Calculated properties

Crystal, Space group, Method, Remark, Enthalpy of formation [eV per atom]
Mo2Ti3C5, C2/m, r2SCAN, -, -0.68
Mg4Ag4Bi3Sb, I4mm, MACE-MPA-0 (machine-learned potential), -, -0.17
AlGaZn2Zr2, P-6m2, r2SCAN, -, -0.53
MnTe2S6, C2/m, rVV10, -, -0.23
Al2Ga8N4As3P3, Pm, r2SCAN, -, -0.33
Zn2Sn2PSb3, C2, r2SCAN, doubtful: it includes the strain energy of another functional's geometry, -0.13
ZnPt5Ti4, P4/mmm, vdW-DF2, doubtful: it includes the strain energy of another functional's geometry, -0.71
AuCsC2, P4/mmm, r2SCAN, -, 0.06